Computed values

Q: What does r²SCAN give for Ti2CN (P-1)?
A: The lattice constant a is 3.026 Å, the b-axis lattice constant is 5.240 Å and the lattice parameter c is 7.999 Å.